Calculations on Zr<sub>3</sub>C<sub>2</sub>S [P6<sub>3</sub>/mmc] with LDA yield a density of states within about 0.4 eV of the Fermi energy of 0.219 states/eV per atom. With mBEEF, we obtain for Ta2C [P-31m] a density of states within about 0.4 eV of the Fermi energy of 0.363 states/eV per atom. Calculations on MgScTiCSn [Pmmm] with HISS yield a density of states within about 0.4 eV of the Fermi energy of 0.369 states/eV per atom, a maximum zone-centre vibrational frequency of the computational cell of 617.8 1/cm and a ΔE<sub>mix</sub> vs. P4/mmm MgSc<sub>2</sub>CSn and P4/mmm MgTi<sub>2</sub>CSn of 40.31 meV/atom. Calculations on PtPdNi2 [Cmmm] with PBEsol yield a density of states within about 0.4 eV of the Fermi energy of 1.492 states/eV per atom, a spin polarisation of the electronic states near the Fermi level of -45.73 % and a maximum site-projected spin moment of 0.766 μ_B. Calculations on EuZn [P4/mmm] with HISS yield a density of states within about 0.4 eV of the Fermi energy of 0.566 states/eV per atom and a maximum site-projected spin moment of 7.026 μ_B. With HISS, we obtain for Nb4VCrC2N4 [Cm] a density of states within about 0.4 eV of the Fermi energy of 0.243 states/eV per atom and a ΔE<sub>mix</sub> vs. Amm2 Nb<sub>2</sub>VCN<sub>2</sub> and Amm2 Nb<sub>2</sub>CrCN<sub>2</sub> of -16.47 meV/atom. Calculations on Ga<sub>2</sub>AlSb<sub>3</sub> [F222] with optB88-vdW yield a density of states within about 0.4 eV of the Fermi energy of 0.407 states/eV per atom. Calculations on BaSrPt2Ga2Sn4 [Amm2] with HSE06 yield a density of states within about 0.4 eV of the Fermi energy of 0.293 states/eV per atom, a polycrystalline shear modulus in the Voigt-Reuss-Hill approximation of 31.09 GPa, a Young's modulus (Voigt–Reuss–Hill average) of 80.89 GPa, a maximum zone-centre vibrational frequency of the computational cell of 203.7 1/cm, a ΔE<sub>mix</sub> vs. I4mm BaPtGaSn<sub>2</sub> and I4mm SrPtGaSn<sub>2</sub> of 1.202 meV/atom and a ν<sub>VRH</sub> of 0.301. Calculations on HfW<sub>2</sub>C<sub>2</sub> [C2/m] with SG4 yield a density of states within about 0.4 eV of the Fermi energy of 0.421 states/eV per atom. Calculations on V<sub>3</sub>CrRu<sub>4</sub> [Im-3m] with PBEsol+SOC yield a density of states within about 0.4 eV of the Fermi energy of 1.292 states/eV per atom, a maximum site-projected spin moment of 2.364 μ_B and a largest orbital moment magnitude on any atom of 0.005 μ_B. Calculations on Y<sub>6</sub>C<sub>2</sub>NO<sub>3</sub> [C2/m] (P = 4 GPa) with r²SCAN yield a density of states within about 0.4 eV of the Fermi energy of 0.131 states/eV per atom. Calculations on YZrCo3Al [R3m] with r²SCAN yield a density of states within about 0.4 eV of the Fermi energy of 0.905 states/eV per atom, a maximum zone-centre vibrational frequency of the computational cell of 399.6 1/cm and a ΔE<sub>mix</sub> vs. R-3m Zr<sub>2</sub>Co<sub>3</sub>Al and R-3m Y<sub>2</sub>Co<sub>3</sub>Al of 29.97 meV/atom. Calculations on Zn<sub>3</sub>Y<sub>6</sub>Al<sub>2</sub>In [Immm] with HSE12s yield a density of states within about 0.4 eV of the Fermi energy of 0.494 states/eV per atom. With HSE06, we obtain for Cu<sub>2</sub>AuBiSe<sub>4</sub> [I-42m] a density of states within about 0.4 eV of the Fermi energy of 0.308 states/eV per atom. Calculations on W<sub>2</sub>ZnO<sub>4</sub> [Fd-3m] (ε<sub>biax</sub> = -2.25% in the (111) plane) with PBEsol yield a density of states within about 0.4 eV of the Fermi energy of 0.408 states/eV per atom, an E(ε) − E(0) of 3.538 meV/atom and an average in-plane stress (tensile positive) of -2.077 GPa. Calculations on Mo<sub>2</sub>H [I4<sub>1</sub>/amd] with r²SCAN yield a density of states within about 0.4 eV of the Fermi energy of 0.696 states/eV per atom.